Simulation summary

[r²SCAN with a full core hole] InGaZnO4 (amorphous, low density, 5.53 g/cm³), O atom (neighbours Ga at 1.81 Å (which has 4 O), In at 2.11 Å (6 O), In at 2.34 Å (5 O); 3.36 Å from the defect) at an O vacancy (charge +2; the missing O was bonded to 1 Ga and 2 Zn; nearest metals Zn at 2.3 Å, Ga at 2.3 Å, Ga at 3.0 Å, Zn at 3.2 Å and Ga at 3.8 Å), broadened by 1 eV, energy scale aligned to the experimental peak of ZnO (remark: not checked against measurements; a learned potential made the glass; includes a lasting rearrangement of the glass): peak absorption cross section at the oxygen K edge (1st peak out of 3) = 1.16 Mb, absolute height of the 2nd of 3 peaks in the oxygen K-edge absorption spectrum = 0.66 Mb, O K-edge absorption cross section at the 3rd of 3 peaks = 0.41 Mb